BeCN2 (space group I-42d) by r²SCAN -> stiffness matrix element C$_{11}$ 137 GPa, stiffness matrix element C$_{12}$ 43.7 GPa, stiffness matrix element C$_{13}$ 108 GPa, stiffness matrix element C$_{33}$ 434 GPa, stiffness matrix element C$_{44}$ 47.3 GPa, stiffness matrix element C$_{66}$ 53.0 GPa